Simulation summary

* non-crystalline WO₃, reaction W-O + H2O → W-OH + H-O of one molecule with one W-O bond, one bond chosen as representative, 1.94 Å long, coordination 6 O at the attacked W and 2 W at the leaving O, angle at that O 121°: r²SCAN+rVV10 (remark: a learned potential made the glass; other bonds change too; its cells are open ones, with large voids) ZPVE contribution to the reactant-complex energy (w.r.t. the infinitely separated molecule and glass) 0.10 eV, reaction-energy zero-point correction ΔZPE (free gas and pristine glass as reference) 0.05 eV
* amorphous InGaZnO4, reaction In-O + H2S → In-SH + H-O of one molecule with one In-O bond, at one 2.12 Å bond picked as typical, with the attacked In bonded to 5 O, and the leaving O to 4 In at angles of 90°, 99° and 117° to the bond: r²SCAN+rVV10 (remark: a learned potential made the glass; other bonds change too) ZPVE contribution to the reactant-complex energy (w.r.t. the infinitely separated molecule and glass) 0.16 eV
* non-crystalline ZrSiO₄, reaction Si-O + NH3 → Si-NH2 + H-O of one molecule with one Si-O bond, at one 1.64 Å bond between the attacked Si (bonded to 4 O) and the leaving O (bonded to 1 Si and 2 Zr, at 100° and 137° to the bond), selected for its low transition state: r²SCAN+rVV10 (remark: a learned potential made the glass; other bonds change too) ZPVE contribution to the reactant-complex energy (w.r.t. the infinitely separated molecule and glass) 0.13 eV, zero-point vibrational energy (ZPVE) correction to the saddle-point energy relative to the free molecule and the gas-free glass 0.01 eV, reaction-energy zero-point correction ΔZPE (free gas and pristine glass as reference) 0.09 eV
* SiOₓ glass (x = 1.75, simulated as Si₄₀O₇₀), reaction Si-O + HBr → Si-Br + H-O of one molecule with one Si-O bond, one selected typical bond of 1.63 Å, first shell of 3 O and 1 Si around the attacked Si and 2 Si around the departing O, whose bond angle is 147°: r²SCAN+rVV10 (remark: the glass is a bond-switching model) ZPVE contribution to the reactant-complex energy (w.r.t. the infinitely separated molecule and glass) 0.07 eV
* amorphous SiBCN network in which 8% of the atoms are hydrogen (simulation cell Si₂₈B₂₄N₅₄C₈H₁₀), reaction B-N + CH3OH → B-OCH3 + H-N of one molecule with one B-N bond, for a typical B–N bond of 1.51 Å, with 2 N and 1 C neighbors on the attacked B and 1 B and 2 Si on the leaving N, whose other bonds make angles of 124° and 140° with this bond: r²SCAN+rVV10 (remark: the glass is a bond-switching model; this glass's gap and easiest reactions may be those of defects) ZPVE contribution to the reactant-complex energy (w.r.t. the infinitely separated molecule and glass) 0.05 eV
* non-crystalline Hf₂Si₂O₅N₂, reaction Si-N + HCl → Si-Cl + H-N of one molecule with one Si-N bond, one typical site, r(Si–N) = 1.72 Å, CN of attacked Si = 2 O + 2 N, CN of leaving N = 3 Si, θ(Si–N–Si) = 109°, 128° from the reacting bond: r²SCAN+rVV10 (remark: a learned potential made the glass; other bonds change too) ZPVE contribution to the reactant-complex energy (w.r.t. the infinitely separated molecule and glass) 0.08 eV
* non-crystalline MgSiO₃, reaction Mg-O + NH3 → Mg-NH2 + H-O of one molecule with one Mg-O bond, one reaction site selected for a low transition state, bond length 1.91 Å, 5 O on the attacked Mg, 1 Si and 2 Mg on the leaving O, angles to that bond at O of 88° and 170°: r²SCAN+rVV10 (remark: a learned potential made the glass; other bonds change too) ZPVE contribution to the reactant-complex energy (w.r.t. the infinitely separated molecule and glass) 0.14 eV
* Si₃₀B₈O₇₂ model of borosilicate glass with four B for every 15 Si, reaction B-O + HCl → B-Cl + H-O of one molecule with one B-O bond, one reaction site chosen for a low transition state: 1.37 Å bond, attacked B 3-fold coordinated by O, leaving O linked to 1 B and 1 Si at 130° from the bond: r²SCAN+rVV10 (remark: the glass is a bond-switching model) ZPVE contribution to the reactant-complex energy (w.r.t. the infinitely separated molecule and glass) 0.04 eV
* amorphous Na2Si2O5, reaction Na-O + H2 → Na-H + H-O of one molecule with one Na-O bond, at one 2.34 Å bond picked for a low transition state and for a low product, with the attacked Na bonded to 4 O, and the leaving O to 1 Si and 3 Na at angles of 101°, 104° and 135° to the bond: r²SCAN+rVV10 (remark: a learned potential made the glass) ZPVE contribution to the reactant-complex energy (w.r.t. the infinitely separated molecule and glass) 0.11 eV
* amorphous HfAl2O5, reaction Hf-O + H2 → Hf-H + H-O of one molecule with one Hf-O bond, at one 2.11 Å bond picked as typical, with the attacked Hf bonded to 8 O, and the leaving O to 2 Al and 1 Hf at angles of 106° and 113° to the bond: r²SCAN+rVV10 (remark: a learned potential made the glass; other bonds change too) ZPVE contribution to the reactant-complex energy (w.r.t. the infinitely separated molecule and glass) 0.25 eV
* non-crystalline Zn₂SiO₄, reaction Zn-O + H2 → Zn-H + H-O of one molecule with one Zn-O bond, reaction at one typical 1.94 Å bond, where the attacked Zn has 4 O ligands and the departing O binds 1 Si and 2 Zn at 101° and 134° to that bond: r²SCAN+rVV10 (remark: a learned potential made the glass) ZPVE contribution to the reactant-complex energy (w.r.t. the infinitely separated molecule and glass) 0.15 eV
* amorphous HfSiO4, reaction Hf-O + HBr → Hf-Br + H-O of one molecule with one Hf-O bond, at one 1.99 Å bond picked for a low transition state, with the attacked Hf bonded to 5 O, and the leaving O to 1 Si and 1 Hf at an angle of 109° to the bond: r²SCAN+rVV10 (remark: a learned potential made the glass) ZPVE contribution to the reactant-complex energy (w.r.t. the infinitely separated molecule and glass) 0.06 eV